DFT results

Q: What does ωB97X-V give for an intermediate formed when MoI₄ undergoes gas-phase ligand exchange with BH₃ to yield MoHI₃ and BH₂I (triplet, with both the old and the new bonds)?
A: The molybdenum–boron interatomic distance for the additional bond joining the reactants is 2.23 Å, the bond order (Mayer) of the additional Mo···B bonding interaction between the reactants is 0.51, the molybdenum–hydrogen interatomic distance for the additional bond joining the reactants is 1.92 Å, the bond order (Mayer) of the additional Mo···H bonding interaction between the reactants is 0.28, the overall charge on the first reactant's atoms by Hirshfeld (stockholder) partitioning is 0.11 e and the spin density summed over the first reactant's atoms is 1.97.